Relaxed structures from a DFT study of an O vacancy near the interface of SiO2 on the polar faces of 4H-SiC

They can include metastable forms and reference structures, such as a clean host or a free molecule. Learned potentials proposed many of the starting structures, and made any amorphous part.

A reaction's end (C91H9O62Si120, net moment 1 μB), relaxed in HSE06:
282
Lattice="11.0972 0 0 -0.4268 11.089 0 -0.8096 0.6209 25.9901" pbc="T T T"
C 4.055 4.625 0.514
C 3.155 7.613 0.628
C 4.932 1.623 0.655
C 0.958 5.291 0.732
C 6.147 6.857 0.712
C 8.266 9.027 0.712
C 10.844 0.106 0.789
C 7.955 1.038 0.751
C 1.88 2.375 0.771
C 10 3.05 0.818
C 7.025 3.884 0.795
C 9.173 6.063 0.823
C 0.173 8.283 0.813
C 5.296 9.809 0.791
C 2.312 10.554 0.768
Si 3.623 2.888 1.24
Si 2.743 5.842 1.177
Si 5.729 5.124 1.305
Si 4.864 8.078 1.336
Si 1.887 8.812 1.349
Si 7.025 10.32 1.284
Si 1.454 0.655 1.393
Si 6.59 2.169 1.367
Si 0.599 3.572 1.399
Si 8.726 4.317 1.413
Si -0.234 6.579 1.447
Si 7.844 7.318 1.36
Si 9.974 9.493 1.39
Si 4.028 11.036 1.37
Si 9.625 1.358 1.518
C 2.744 5.838 3.128
C 6.588 2.148 3.248
C 3.616 2.893 3.167
C 5.721 5.108 3.203
C 7.868 7.316 3.241
C 4.869 8.068 3.22
C 1.899 8.8 3.236
C 7.027 10.308 3.199
C 4.029 11.032 3.248
C 1.464 0.664 3.27
C 9.596 1.383 3.348
C 0.614 3.604 3.274
C 8.728 4.355 3.279
C -0.228 6.567 3.298
C 9.993 9.516 3.269
Si 5.303 3.384 3.849
Si 2.337 4.121 3.825
Si 4.441 6.338 3.826
Si 6.583 8.568 3.839
Si 6.165 0.425 3.867
Si 3.181 1.175 3.862
Si 0.206 1.891 3.929
Si 8.292 2.63 3.9
Si 10.44 4.84 3.9
Si 7.43 5.593 3.862
Si 1.492 7.068 3.854
Si 9.575 7.8 3.894
Si 3.6 9.303 3.868
Si 0.614 10.021 3.885
Si 8.719 10.745 3.907
C 5.308 3.38 5.746
C 2.341 4.124 5.734
C 7.437 5.595 5.75
C 4.449 6.342 5.728
C 1.491 7.072 5.748
C 6.585 8.564 5.736
C 6.166 0.415 5.756
C 3.181 1.172 5.761
C 0.198 1.895 5.799
C 8.293 2.63 5.776
C 10.44 4.848 5.774
C 9.581 7.805 5.773
C 3.603 9.303 5.76
C 0.618 10.027 5.777
C 8.72 10.752 5.783
Si 1.48 0.667 6.404
Si 9.576 1.394 6.387
Si 6.581 2.137 6.379
Si 3.61 2.892 6.388
Si 0.639 3.628 6.382
Si 8.724 4.361 6.374
Si 5.724 5.111 6.361
Si 2.759 5.843 6.383
Si -0.218 6.577 6.372
Si 7.86 7.327 6.363
Si 4.88 8.066 6.37
Si 1.905 8.797 6.39
Si 10.007 9.53 6.4
Si 7.01 10.276 6.397
Si 4.033 11.025 6.391
C 8.729 4.361 8.249
C 5.723 5.115 8.242
C -0.212 6.584 8.245
C 7.859 7.336 8.235
C 1.479 0.672 8.291
C 9.576 1.394 8.255
C 6.578 2.129 8.258
C 3.612 2.888 8.284
C 0.645 3.631 8.257
C 2.758 5.844 8.279
C 4.884 8.066 8.263
C 1.907 8.799 8.278
C 10.011 9.537 8.281
C 7.012 10.282 8.285
C 4.033 11.023 8.285
Si 10.04 3.11 8.845
Si 6.99 3.861 8.832
Si 9.162 6.12 8.822
Si 7.873 0.922 8.911
Si 4.881 1.654 8.938
Si 1.909 2.404 8.923
Si 4.032 4.611 8.917
Si 1.052 5.349 8.911
Si 6.162 6.834 8.887
Si 3.188 7.568 8.915
Si 0.198 8.303 8.899
Si 8.295 9.049 8.9
Si 5.306 9.786 8.919
Si 2.332 10.525 8.915
Si -0.664 11.27 8.904
C 10.054 3.102 10.702
C 6.983 3.853 10.68
C 9.163 6.129 10.668
C 7.879 0.929 10.816
C 1.908 2.415 10.826
C 4.038 4.613 10.821
C 1.052 5.348 10.819
C 6.166 6.835 10.781
C 3.193 7.571 10.819
C 0.195 8.3 10.786
C 8.295 9.051 10.79
C 5.308 9.787 10.82
C 2.329 10.528 10.802
C -0.667 11.28 10.791
C 4.88 1.654 10.864
Si 8.733 4.361 11.084
Si 1.473 0.68 11.403
Si 9.589 1.435 11.441
Si 6.606 2.17 11.443
Si 5.772 5.097 11.385
Si -0.258 6.567 11.396
Si 7.883 7.305 11.383
Si 1.898 8.803 11.415
Si 10.015 9.548 11.385
Si 7.019 10.287 11.428
Si 3.601 2.905 11.497
Si 0.604 3.627 11.456
Si 2.766 5.847 11.454
Si 4.902 8.063 11.461
Si 4.024 11.002 11.479
C 8.742 4.349 12.805
C 10.018 9.568 13.249
C 1.479 0.683 13.259
C 5.82 5.086 13.262
C -0.285 6.541 13.297
C 7.902 7.277 13.278
C 1.88 8.8 13.288
C 7.021 10.291 13.31
C 9.587 1.467 13.407
C 6.624 2.185 13.369
C 0.566 3.633 13.408
C 2.788 5.864 13.359
C 4.922 8.059 13.4
C 4.025 10.985 13.404
C 3.583 2.926 13.455
Si 10.194 4.799 13.839
Si 7.64 5.442 13.784
Si 9.595 7.828 13.841
Si 8.358 2.89 13.859
Si 5.35 3.418 13.95
Si 4.561 6.3 13.924
Si 1.423 7.077 13.893
Si 6.665 8.539 13.945
Si 0.62 10.051 13.874
Si 8.732 10.795 13.894
Si 6.177 0.441 13.962
Si 3.164 1.151 13.957
Si 0.227 1.878 13.987
Si 2.249 4.201 14.042
Si 3.559 9.217 14.029
C 8.718 4.409 15.12
H 1.265 7.147 15.341
O 9.536 7.989 15.468
O 0.674 10.213 15.518
O 8.737 10.566 15.523
O 6.099 0.478 15.58
O 2.957 1.029 15.586
O 0.429 1.652 15.646
O 5.507 3.62 15.579
O 4.806 6.154 15.552
O 6.992 8.602 15.573
O 3.332 8.932 15.643
O 2.002 4.481 15.661
Si 8.485 9.064 16.091
Si 1.534 0.541 16.209
H 8.7 4.444 16.203
Si 5.189 4.899 16.517
Si 6.245 0.782 17.146
H 10.417 1.653 17.105
Si 2.408 5.129 17.099
O 2.451 6.745 17.088
Si 3.091 8.238 17.104
O 7.492 1.779 17.361
O 3.888 4.572 17.413
O 6.292 5.223 17.641
O 4.926 1.526 17.732
O 8.722 9.07 17.662
O 4.552 8.184 17.779
O 1.229 11.484 17.808
O 6.041 10.435 17.869
O 10.041 1.428 17.966
O 2.102 9.093 18.056
O 8.781 6.479 18.25
O 1.516 4.583 18.336
Si 8.679 2.141 18.397
O 8.892 3.757 18.425
Si 5.571 9.087 18.633
Si 8.38 7.957 18.774
Si 1.478 10.309 18.923
O 6.798 8.126 19.045
Si 4.589 2.236 19.15
Si 8.816 5.164 19.222
O 3.026 2.611 19.262
Si 5.987 5.019 19.257
O 5.523 3.493 19.476
Si 1.903 3.691 19.649
O 0.069 9.978 19.626
O 8.232 1.557 19.837
H 4.992 5.955 19.774
O 7.404 5.203 20.031
O 4.836 9.543 19.982
H 9.962 5.346 20.113
O 9.233 8.257 20.1
O 0.561 2.957 20.176
O 2.496 10.665 20.152
O 4.974 1.146 20.267
Si 10.077 9.489 20.71
Si 4.044 10.76 20.66
O 2.456 4.614 20.886
O 9.001 10.622 21.113
Si 8.695 0.967 21.26
Si -0.467 3.309 21.407
O 9.851 1.953 21.84
O 0.986 6.557 21.772
O -0.248 8.917 22.015
O 7.356 0.859 22.189
Si 1.66 5.142 22.2
O 4.496 10.67 22.214
O 0.501 4.03 22.544
Si 0.181 7.558 22.752
Si 5.616 11.502 23.055
O 9.942 6.75 23.222
O 2.54 5.47 23.518
O 5.231 1.563 23.82
O 1.15 7.88 24.013
O 8.799 4.448 24.136
O 4.136 3.689 24.249
O 5.075 5.989 24.328
O 3.927 8.178 24.284
O 6.671 8.245 24.303
O 2.348 10.095 24.34
O 6.143 10.639 24.304
O 2.639 1.564 24.378
O 9.76 2.053 24.388
O 8.694 10.397 24.356
O -0.012 11.258 24.354
Si 9.563 5.858 24.503
Si 3.686 5.16 24.622
Si 4.092 2.188 24.756
Si 5.311 7.512 24.835
Si 2.424 8.542 24.764
Si 7.304 9.676 24.849
Si 1.491 11.315 24.916
Si 9.624 11.637 24.918
Si 8.774 3.123 25.094
O -0.119 5.66 25.313
O 7.429 2.139 25.367
O 8.533 6.752 25.381
H 0.985 3.004 25.668
H 6.25 4.494 25.691
H -0.659 8.86 25.709
H 4.458 10.442 25.688
